Computed values

## rhombohedral In₂CrAlO₆ [R3, no. 146]
r2SCAN results
enthalpy of formation: -2.30 eV per atom